1. rhombohedral Hf$_{2}$O$_{8}$SiZr (R3m): PET-OMat-S (machine-learned potential) volume 10.3 A^3/atom